First-principles data

[PBE+D3(BJ)] rhombohedral ordered InTe0.5Se0.5 (R3m), nanosheet, 2 layers: average nearest-neighbor distance ⟨d_NN⟩ = 2.755 Å, geometric thickness (center to center of the outermost atoms) = 14.13 Å, average layer spacing d_avg = 8.775 Å
[GGA-PBE] tetragonal Nb3Ga2 intermetallic (P4/mbm), (100) surface, 10.4 Å film: average nearest-neighbor distance ⟨d_NN⟩ = 2.629 Å, geometric slab thickness excluding atomic radii = 9.259 Å, minimum interatomic distance = 2.542 Å